{"formula": "cubic Pa₃P₄", "sg": "#220", "xc": "DFT-r2SCAN", "colour parameter L*": 76, "redness (a*)": -6, "CIELAB yellow-blue coordinate b*": 1, "chroma (C*_ab)": 6}
{"formula": "tetragonal La₃O₄Te", "sg": "#123", "xc": "DFT-r2SCAN", "colour parameter L*": 29, "redness (a*)": 10, "CIELAB yellow-blue coordinate b*": -10, "chroma (C*_ab)": 14}
{"formula": "Sr2Pd5Ga5", "sg": "Pmmm", "xc": "DFT-r2SCAN", "colour parameter L*": 80, "redness (a*)": 4, "CIELAB yellow-blue coordinate b*": 8, "chroma (C*_ab)": 8}
{"formula": "orthorhombic PtSc₂As", "sg": "#38", "xc": "DFT-r2SCAN", "colour parameter L*": 74, "redness (a*)": 0.00, "CIELAB yellow-blue coordinate b*": -5, "chroma (C*_ab)": 5}
{"formula": "tetragonal InRh₂Zr₂", "sg": "#127", "xc": "DFT-r2SCAN", "colour parameter L*": 78, "redness (a*)": 0.00, "CIELAB yellow-blue coordinate b*": 3, "chroma (C*_ab)": 3}
{"formula": "monoclinic ZnCuBa", "sg": "#12", "xc": "DFT-r2SCAN", "colour parameter L*": 81, "redness (a*)": -2, "CIELAB yellow-blue coordinate b*": 12, "chroma (C*_ab)": 12}
{"formula": "cubic Ag₄PdLa", "sg": "#216", "xc": "DFT-r2SCAN", "colour parameter L*": 76, "redness (a*)": 5, "CIELAB yellow-blue coordinate b*": -3, "chroma (C*_ab)": 5}
{"formula": "rhombohedral Al₉Ni₃Er", "sg": "#155", "xc": "DFT-r2SCAN", "colour parameter L*": 77, "redness (a*)": 0.00, "CIELAB yellow-blue coordinate b*": -4, "chroma (C*_ab)": 4}
{"formula": "cubic ZnAgIrMg", "sg": "#216", "xc": "DFT-r2SCAN", "colour parameter L*": 84, "redness (a*)": -1, "CIELAB yellow-blue coordinate b*": 10, "chroma (C*_ab)": 10}
{"formula": "orthorhombic Ga₂Rh₂Sr", "sg": "#70", "xc": "DFT-r2SCAN", "colour parameter L*": 77, "redness (a*)": 0.00, "CIELAB yellow-blue coordinate b*": 2, "chroma (C*_ab)": 2}
{"formula": "Ca2Cu2Zn", "sg": "C2/c", "xc": "DFT-r2SCAN", "colour parameter L*": 88, "redness (a*)": -4, "CIELAB yellow-blue coordinate b*": 8, "chroma (C*_ab)": 9}
{"formula": "orthorhombic VYB₄", "sg": "#55", "xc": "DFT-r2SCAN", "colour parameter L*": 74, "redness (a*)": -1, "CIELAB yellow-blue coordinate b*": 1, "chroma (C*_ab)": 1}
{"formula": "orthorhombic CuNi₅B₂", "sg": "#71", "xc": "DFT-r2SCAN", "colour parameter L*": 78, "redness (a*)": 1, "CIELAB yellow-blue coordinate b*": 4, "chroma (C*_ab)": 4}
{"formula": "Y4SbTeSe2", "sg": "P2/m", "xc": "r2SCAN+rVV10", "colour parameter L*": 56, "redness (a*)": 4, "CIELAB yellow-blue coordinate b*": -1, "chroma (C*_ab)": 5}
{"formula": "tetragonal LaSeS", "sg": "#139", "xc": "DFT-r2SCAN", "colour parameter L*": 64, "redness (a*)": 17, "CIELAB yellow-blue coordinate b*": 28, "chroma (C*_ab)": 33}
{"formula": "tetragonal Sn₂ZnCuCa", "sg": "#119", "xc": "DFT-r2SCAN", "colour parameter L*": 76, "redness (a*)": -1, "CIELAB yellow-blue coordinate b*": -7, "chroma (C*_ab)": 7}